When KV2F6 (P4/mmm) is calculated with PBEsol, the volume is 14.0 Å³ per atom. We ran a learned potential, harmonic, on a structure that the potential relaxed and DFT didn't on RbNi4O8 (C2/m) (element: Ni) and found that its lowest optical phonon at Γ (negative if imaginary) by a learned potential is 42 cm⁻¹, its highest phonon at Γ without the LO shift by a learned potential is 665 cm⁻¹, its lowest phonon among the waves that double the cell (negative if imaginary) by a learned potential is 19 cm⁻¹, its most imaginary phonon (negative, or 0 if there is none) by a learned potential is 0 cm⁻¹, its top of the phonon spectrum by a learned potential is 673 cm⁻¹ and its mean phonon frequency by a learned potential is 416 cm⁻¹. We ran PBE on Ca4LaPt2 (C2/c) and found that its formation energy is -0.72 eV per atom. We ran r2SCAN on Lu2NbO5(OH) (P-1) and found that its volume is 11.2 Å³ per atom. We ran r²SCAN+rVV10 on PbIr2Se4 (C2/m) and found that its density is 8.98 g/cm³ and its cohesive energy is 4.51 eV/atom. We ran r2SCAN on KCuMnF6 (I-4m2) and found that its net magnetic moment is 0.33 μB per atom. We ran HSE06 on LiTlSO4 (P6_3) and found that its calculated least direct gap is 6.08 eV, its density is 4.73 g/cm³ and its energy above competing phases is -7 meV/atom. When NaZn4As3 (R3m) is calculated with r2SCAN, the density is 5.15 g/cm³, the energy above competing phases is 15 meV/atom and the cohesive energy is 2.29 eV/atom.